DFT results

GGA-PBEsol gives Co (cobalt) (Fm-3m, cubic) (in tension along [111], other stresses relaxed) (remark: past the first instability in PBEsol) a bond length d of the most stretched Co–Co pair at a tensile strain of 12.5% of 2.647 Å, a bond length d of the most stretched Co–Co pair at a tensile strain of 15% of 2.688 Å, a bond length d of the most stretched Co–Co pair at a tensile strain of 17.5% of 2.729 Å, a bond length d of the most stretched Co–Co pair at a tensile strain of 20% of 2.771 Å, a bond length d of the most stretched Co–Co pair at a tensile strain of 22.5% of 2.813 Å and a bond length d of the most stretched Co–Co pair at a tensile strain of 25% of 2.855 Å.